1. monoclinic HfO2 (P21/c), Nb incorporated on the Hf sublattice, charge 0, spin 1/2, about C1 symmetry, nucleus: O with 1 Nb at 2.00 Å and 2 Hf at 2.07 to 2.13 Å, 2.0 Å from the atom with the most spin: r²SCAN on HSE06 geometries (remark: in a test radical the isotropic part was over 25% off the all-electron value) isotropic part of the ¹⁷O hyperfine tensor 0.82 MHz, electron–nuclear dipolar coupling constant T for ¹⁷O (A∥ = A_iso + 2T) -3.46 MHz
2. alpha-Al2O3, Hf incorporated on the Al sublattice adjacent to a vacant Al site, charge +1, spin 3/2, about C1 symmetry, nucleus: O with 3 Al at 1.87 to 1.95 Å, with the most spin: DD-PBE0 on HSE06 geometries (remark: the ground state is unsure) isotropic part of the ¹⁷O hyperfine tensor -18.9 MHz, electron–nuclear dipolar coupling constant T for ¹⁷O (A∥ = A_iso + 2T) -42.6 MHz, eQV_zz/h at the ¹⁷O nucleus -13.9 MHz, net spin within the atom's Voronoi cell 0.835 electrons